Calculated properties

phonons at Γ and the response to a field (r2SCAN+D4) predicts that SbSiTe3 (R-3) (temperature: 300, carriers: holes, doping: 19) has a total (electronic + ionic) dielectric constant passed to AMSET of 32.8 and an effective PO phonon energy ħω_PO of 17 meV.

phonons at Γ and the response to a field (r2SCAN+rVV10) predicts that InSb2S4I (C2/m) (temperature: 300, carriers: holes, doping: 19) has a total (electronic + ionic) dielectric constant passed to AMSET of 43.0 and an effective PO phonon energy ħω_PO of 22 meV.